First-principles data

Calculations on an O atom (bonded to 2 In, 1 Ga and 1 Zn; 3.06 Å from the defect) at an O vacancy (charge 0; the missing O was bonded to 1 In, 1 Ga and 2 Zn; nearest metals Ga at 1.5 Å, Zn at 1.7 Å, In at 2.3 Å, Zn at 2.6 Å and Zn at 3.3 Å) in a-InGaZnO4 with r2SCAN (remark: not checked against measurements; a learned potential made the glass; with the core hole its sign may differ) yield an initial-state ΔBE(O 1s) vs. the O mean in the defect-free film of -0.21 eV and an O 1s binding energy shift without final-state effects, relative to the same atom in the absence of the defect of 0.12 eV.
With r2SCAN, we obtain for an O atom (bonded to 4 Zn; 3.53 Å from the defect) at an O vacancy (charge 0; the missing O was bonded to 1 Ga and 2 Zn; nearest metals Ga at 1.5 Å, Zn at 1.6 Å, Zn at 2.0 Å, Ga at 3.1 Å and Zn at 3.6 Å) in amorphous Ga-Zn oxide (Ga:Zn = 1:2) (remark: not checked against measurements; a learned potential made the glass; with the core hole its sign may differ) an initial-state ΔBE(O 1s) vs. the O mean in the defect-free film of -0.08 eV and an O 1s binding energy shift without final-state effects, relative to the same atom in the absence of the defect of 0.12 eV.
Calculations on an O atom (bonded to 1 In and 3 Ga; 2.89 Å from the defect) at interstitial H (charge -1; as a hydroxyl; nearest metals Ga at 2.4 Å, In at 2.5 Å, Ga at 2.6 Å, In at 2.6 Å and In at 2.7 Å) in amorphous indium-gallium oxide (2:1 In:Ga) with r2SCAN (remark: not checked against measurements; a learned potential made the glass; metals trap two of the electrons, and in HSE06 such forms are almost never as stable as charge +1; without the cell's charged background, about 0.2 eV higher per unit of positive charge; with the core hole its sign may differ) yield an initial-state ΔBE(O 1s) vs. the O mean in the defect-free film of 0.12 eV and an O 1s binding energy shift without final-state effects, relative to the same atom in the absence of the defect of 0.25 eV.
Calculations on an O atom (bonded to 1 In, 1 Ga and 2 Zn; 3.08 Å from the defect) at interstitial H (charge -1; as H on metal; nearest metals Zn at 1.7 Å, Ga at 1.7 Å, Zn at 2.8 Å, Zn at 2.9 Å and Ga at 3.1 Å) in amorphous In-Ga-Zn oxide (In:Ga:Zn = 5:1:3) with r2SCAN (remark: not checked against measurements; a learned potential made the glass; usually not the lowest form at this charge; includes a lasting rearrangement of the glass; without the cell's charged background, about 0.2 eV higher per unit of positive charge; with the core hole its sign may differ) yield an initial-state ΔBE(O 1s) vs. the O mean in the defect-free film of 0.32 eV and an O 1s binding energy shift without final-state effects, relative to the same atom in the absence of the defect of 0.14 eV.
Calculations on an O atom (bonded to 2 In and 2 Zn; 3.81 Å from the defect) at interstitial H (charge -1; as a hydroxyl; nearest metals Ga at 2.3 Å, In at 2.4 Å, Zn at 2.7 Å, In at 2.7 Å and Zn at 2.8 Å) in amorphous In-Ga-Zn oxide (In:Ga:Zn = 2:1:2) with r2SCAN (remark: not checked against measurements; a learned potential made the glass; it may ionize in a larger cell; metals trap two of the electrons, and in HSE06 such forms are almost never as stable as charge +1; without the cell's charged background, about 0.2 eV higher per unit of positive charge; with the core hole its sign may differ) yield an initial-state ΔBE(O 1s) vs. the O mean in the defect-free film of -0.05 eV and an O 1s binding energy shift without final-state effects, relative to the same atom in the absence of the defect of 0.22 eV.
With r2SCAN, we obtain for an O atom (neighbours Zn at 1.93 Å (which has 4 O), Zn at 2.02 Å (4 O), In at 2.06 Å (5 O)) in a-InGaZnO (In:Ga:Zn = 4:2:3) (quenched structure 1, no defects) (remark: not checked against measurements; a learned potential made the glass) an initial-state ΔBE(O 1s) vs. the O mean in the defect-free film of -0.54 eV.
Calculations on an O atom (bonded to 4 In; 2.71 Å from the defect) at interstitial H (charge -1; as H on metal; nearest metals In at 1.8 Å, In at 2.0 Å, In at 2.9 Å, In at 3.0 Å and Ga at 3.0 Å) in a-InGaZnO (In:Ga:Zn = 4:1:1) with r2SCAN (remark: not checked against measurements; a learned potential made the glass; usually not the lowest form at this charge; without the cell's charged background, about 0.2 eV higher per unit of positive charge; with the core hole its sign may differ) yield an initial-state ΔBE(O 1s) vs. the O mean in the defect-free film of -0.28 eV and an O 1s binding energy shift without final-state effects, relative to the same atom in the absence of the defect of -0.36 eV.
Calculations on an O atom (bonded to 3 In; 3.21 Å from the defect) at an O vacancy holding one H (charge +1; as H on metal; the missing O was bonded to 4 In; nearest metals In at 1.9 Å, In at 2.2 Å, In at 2.3 Å, In at 2.5 Å and In at 3.7 Å) in a-In2O3 with r2SCAN (remark: not checked against measurements; a learned potential made the glass; without the cell's charged background, about 0.2 eV higher per unit of positive charge; with the core hole its sign may differ) yield an initial-state ΔBE(O 1s) vs. the O mean in the defect-free film of -0.30 eV and an O 1s binding energy shift without final-state effects, relative to the same atom in the absence of the defect of -0.01 eV.
Calculations on an O atom (bonded to 1 In, 2 Ga and 1 Zn; 2.56 Å from the defect) at an O vacancy (charge 0; the missing O was bonded to 1 In and 2 Ga; nearest metals Ga at 1.4 Å, Ga at 1.7 Å, In at 2.3 Å, Ga at 3.5 Å and Zn at 3.6 Å) in amorphous In-Ga-Zn oxide (In:Ga:Zn = 2:3:1) with r2SCAN (remark: not checked against measurements; a learned potential made the glass; with the core hole its sign may differ) yield an initial-state ΔBE(O 1s) vs. the O mean in the defect-free film of 0.54 eV and an O 1s binding energy shift without final-state effects, relative to the same atom in the absence of the defect of 0.24 eV.
Calculations on an O atom (bonded to 1 In and 3 Zn; 2.80 Å from the defect) at interstitial H (charge -1; as H on metal; nearest metals Zn at 1.7 Å, Zn at 1.7 Å, Zn at 2.6 Å, In at 3.0 Å and Zn at 3.1 Å) in amorphous indium-zinc oxide (1:3 In:Zn) with r2SCAN (remark: not checked against measurements; a learned potential made the glass; usually not the lowest form at this charge; includes a lasting rearrangement of the glass; without the cell's charged background, about 0.2 eV higher per unit of positive charge; with the core hole its sign may differ) yield an initial-state ΔBE(O 1s) vs. the O mean in the defect-free film of -0.05 eV and an O 1s binding energy shift without final-state effects, relative to the same atom in the absence of the defect of 0.23 eV.
Calculations on an O atom (bonded to 1 In and 2 Zn; 3.09 Å from the defect) at an O vacancy holding one H (charge +1; as H on metal; the missing O was bonded to 1 In and 2 Zn; nearest metals In at 1.8 Å, Zn at 2.1 Å, Zn at 2.7 Å, In at 3.6 Å and In at 3.6 Å) in amorphous indium-zinc oxide (5:1 In:Zn) with r2SCAN (remark: not checked against measurements; a learned potential made the glass; without the cell's charged background, about 0.2 eV higher per unit of positive charge; with the core hole its sign may differ) yield an initial-state ΔBE(O 1s) vs. the O mean in the defect-free film of -0.28 eV and an O 1s binding energy shift without final-state effects, relative to the same atom in the absence of the defect of 0.16 eV.
With r2SCAN, we obtain for an O atom (bonded to 1 In and 2 Ga; 3.29 Å from the defect) at an O vacancy holding one H (charge -1; as H on metal; the missing O was bonded to 1 In and 2 Ga; nearest metals Ga at 1.7 Å, In at 1.8 Å, Ga at 2.3 Å, Ga at 3.2 Å and Ga at 3.3 Å) in a-InGaZnO (In:Ga:Zn = 1:4:1) (remark: not checked against measurements; a learned potential made the glass; metals trap two of the electrons, and in HSE06 such forms are almost never as stable as charge +1; without the cell's charged background, about 0.2 eV higher per unit of positive charge; with the core hole its sign may differ) an initial-state ΔBE(O 1s) vs. the O mean in the defect-free film of -0.20 eV and an O 1s binding energy shift without final-state effects, relative to the same atom in the absence of the defect of -0.19 eV.
Calculations on an O atom (bonded to 3 Ga; 3.30 Å from the defect) at an O vacancy (charge +2; the missing O was bonded to 1 In and 2 Ga; nearest metals Ga at 2.2 Å, In at 2.6 Å, Ga at 3.0 Å, Zn at 3.4 Å and In at 3.5 Å) in a-InGaZnO (In:Ga:Zn = 1:3:2) with r2SCAN (remark: not checked against measurements; a learned potential made the glass; includes a lasting rearrangement of the glass; without the cell's charged background, about 0.2 eV higher per unit of positive charge; with the core hole its sign may differ) yield an initial-state ΔBE(O 1s) vs. the O mean in the defect-free film of -0.15 eV and an O 1s binding energy shift without final-state effects, relative to the same atom in the absence of the defect of -0.48 eV.
Calculations on an O atom (bonded to 3 In and 1 Zn; 2.73 Å from the defect) at interstitial H (charge -1; as H on metal; nearest metals Zn at 1.6 Å, In at 2.1 Å, Zn at 2.6 Å, Zn at 2.7 Å and Zn at 3.1 Å) in a-InGaZnO (In:Ga:Zn = 3:1:2) with r2SCAN (remark: not checked against measurements; a learned potential made the glass; usually not the lowest form at this charge; without the cell's charged background, about 0.2 eV higher per unit of positive charge; with the core hole its sign may differ) yield an initial-state ΔBE(O 1s) vs. the O mean in the defect-free film of -0.05 eV and an O 1s binding energy shift without final-state effects, relative to the same atom in the absence of the defect of -0.17 eV.
With r2SCAN, we obtain for an O atom (of a hydroxyl; neighbours In at 2.15 Å (which has 5 O), In at 2.20 Å (6 O), Zn at 2.27 Å (5 O); H at 0.973 Å; 0.97 Å from the defect) at interstitial H (charge +1; as a hydroxyl; nearest metals Zn at 2.3 Å, In at 2.4 Å, In at 2.5 Å, Zn at 2.6 Å and In at 3.0 Å) in a-InGaZnO (In:Ga:Zn = 5:1:6) (remark: not checked against measurements; a learned potential made the glass; without the cell's charged background, about 0.2 eV higher per unit of positive charge; with the core hole its sign may differ) an initial-state ΔBE(O 1s) vs. the O mean in the defect-free film of 0.93 eV and an O 1s binding energy shift without final-state effects, relative to the same atom in the absence of the defect of 1.61 eV.
Calculations on an O atom (bonded to 3 In and 1 Zn; 3.23 Å from the defect) at an O vacancy (charge +2; the missing O was bonded to 1 In, 2 Ga and 1 Zn; nearest metals Ga at 2.1 Å, Ga at 2.2 Å, In at 2.7 Å, Ga at 3.0 Å and Zn at 3.1 Å) in a-InGaZnO (In:Ga:Zn = 2:1:1) with r2SCAN (remark: not checked against measurements; a learned potential made the glass; includes a lasting rearrangement of the glass; without the cell's charged background, about 0.2 eV higher per unit of positive charge; with the core hole its sign may differ) yield an initial-state ΔBE(O 1s) vs. the O mean in the defect-free film of -0.20 eV and an O 1s binding energy shift without final-state effects, relative to the same atom in the absence of the defect of 0.05 eV.
Calculations on an O atom (bonded to 3 Ga; 3.06 Å from the defect) at an O vacancy (charge 0; the missing O was bonded to 3 Ga; nearest metals Ga at 1.4 Å, Ga at 1.6 Å, Ga at 2.3 Å, Zn at 3.2 Å and Ga at 3.3 Å) in amorphous Ga-Zn oxide (Ga:Zn = 2:1) with r2SCAN (remark: not checked against measurements; a learned potential made the glass; with the core hole its sign may differ) yield an initial-state ΔBE(O 1s) vs. the O mean in the defect-free film of 0.29 eV and an O 1s binding energy shift without final-state effects, relative to the same atom in the absence of the defect of -0.14 eV.
Calculations on an O atom (bonded to 2 In and 2 Zn; 3.21 Å from the defect) (the lower in shift of 2 such) at an O vacancy holding one H (charge -1; as H on metal; the missing O was bonded to 4 In; nearest metals In at 1.9 Å, In at 2.2 Å, In at 2.3 Å, In at 2.7 Å and Zn at 2.9 Å) in amorphous indium-zinc oxide (1:2 In:Zn) with r2SCAN (remark: not checked against measurements; a learned potential made the glass; it may ionize in a larger cell; metals trap two of the electrons, and in HSE06 such forms are almost never as stable as charge +1; without the cell's charged background, about 0.2 eV higher per unit of positive charge; with the core hole its sign may differ) yield an initial-state ΔBE(O 1s) vs. the O mean in the defect-free film of -0.41 eV and an O 1s binding energy shift without final-state effects, relative to the same atom in the absence of the defect of -0.15 eV.
Calculations on an O atom (bonded to 1 In and 2 Zn; 2.26 Å from the defect) at an O vacancy holding two H (charge +2; as one H on metal and a hydroxyl; the missing O was bonded to 4 In; nearest metals In at 1.9 Å, In at 2.2 Å, In at 2.3 Å, In at 2.3 Å and Zn at 3.5 Å) in amorphous indium-zinc oxide (1:1 In:Zn) with r2SCAN (remark: not checked against measurements; a learned potential made the glass; without the cell's charged background, about 0.2 eV higher per unit of positive charge; with the core hole its sign may differ) yield an initial-state ΔBE(O 1s) vs. the O mean in the defect-free film of -0.21 eV and an O 1s binding energy shift without final-state effects, relative to the same atom in the absence of the defect of -0.06 eV.
Calculations on an O atom (bonded to 1 In, 1 Ga and 1 Zn; 3.68 Å from the defect) at interstitial H (charge +1; as a hydroxyl; nearest metals Zn at 2.3 Å, Ga at 2.5 Å, Zn at 2.5 Å, In at 2.6 Å and Zn at 2.9 Å) in a-InGaZnO (In:Ga:Zn = 1:1:4) with r2SCAN (remark: not checked against measurements; a learned potential made the glass; includes a lasting rearrangement of the glass; without the cell's charged background, about 0.2 eV higher per unit of positive charge; with the core hole its sign may differ) yield an initial-state ΔBE(O 1s) vs. the O mean in the defect-free film of -0.31 eV and an O 1s binding energy shift without final-state effects, relative to the same atom in the absence of the defect of 0.04 eV.
With r2SCAN, we obtain for an O atom (bonded to 2 Ga and 1 Zn; 3.78 Å from the defect) at interstitial H (charge +1; as a hydroxyl; nearest metals Ga at 2.5 Å, Ga at 2.5 Å, Zn at 2.6 Å, Zn at 2.9 Å and Ga at 3.1 Å) in amorphous gallium-zinc oxide (5:1 Ga:Zn) (remark: not checked against measurements; a learned potential made the glass; without the cell's charged background, about 0.2 eV higher per unit of positive charge; with the core hole its sign may differ) an initial-state ΔBE(O 1s) vs. the O mean in the defect-free film of 0.33 eV and an O 1s binding energy shift without final-state effects, relative to the same atom in the absence of the defect of 0.39 eV.
With r2SCAN, we obtain for an O atom (bonded to 3 Ga; 2.40 Å from the defect) (the lower in shift of 2 such) at an O vacancy holding two H (charge 0; as two H on metals; the missing O was bonded to 4 Ga; nearest metals Ga at 1.8 Å, Ga at 2.1 Å, Ga at 2.2 Å, Ga at 2.3 Å and Ga at 3.2 Å) in a-Ga2O3 (remark: not checked against measurements; a learned potential made the glass; with the core hole its sign may differ) an initial-state ΔBE(O 1s) vs. the O mean in the defect-free film of -0.23 eV and an O 1s binding energy shift without final-state effects, relative to the same atom in the absence of the defect of -0.43 eV.
Calculations on an O atom (bonded to 4 Zn; 3.29 Å from the defect) at an O vacancy (charge 0; the missing O was bonded to 1 In, 1 Ga and 2 Zn; nearest metals Ga at 1.7 Å, Zn at 1.7 Å, Zn at 1.9 Å, In at 2.8 Å and Ga at 3.5 Å) in amorphous In-Ga-Zn oxide (In:Ga:Zn = 1:3:6) with r2SCAN (remark: not checked against measurements; a learned potential made the glass; with the core hole its sign may differ) yield an initial-state ΔBE(O 1s) vs. the O mean in the defect-free film of -0.01 eV and an O 1s binding energy shift without final-state effects, relative to the same atom in the absence of the defect of 0.02 eV.
With r2SCAN, we obtain for an O atom (bonded to 3 In; 2.65 Å from the defect) at interstitial H (charge -1; as a hydroxyl; nearest metals In at 2.6 Å, In at 2.6 Å, In at 3.2 Å, Ga at 3.2 Å and In at 3.3 Å) in amorphous indium-gallium oxide (3:1 In:Ga) (remark: not checked against measurements; a learned potential made the glass; it may ionize in a larger cell; metals trap two of the electrons, and in HSE06 such forms are almost never as stable as charge +1; without the cell's charged background, about 0.2 eV higher per unit of positive charge; with the core hole its sign may differ) an initial-state ΔBE(O 1s) vs. the O mean in the defect-free film of -0.16 eV and an O 1s binding energy shift without final-state effects, relative to the same atom in the absence of the defect of -0.12 eV.
With r2SCAN, we obtain for an O atom (bonded to 1 In, 2 Ga and 1 Zn; 3.94 Å from the defect) at interstitial H (charge -1; as a hydroxyl; nearest metals Zn at 2.5 Å, Zn at 2.5 Å, Zn at 2.5 Å, Ga at 3.2 Å and Ga at 3.2 Å) in a-InGaZnO (In:Ga:Zn = 1:2:1) (remark: not checked against measurements; a learned potential made the glass; metals trap two of the electrons, and in HSE06 such forms are almost never as stable as charge +1; includes a lasting rearrangement of the glass; without the cell's charged background, about 0.2 eV higher per unit of positive charge; with the core hole its sign may differ) an initial-state ΔBE(O 1s) vs. the O mean in the defect-free film of 0.21 eV and an O 1s binding energy shift without final-state effects, relative to the same atom in the absence of the defect of 0.60 eV.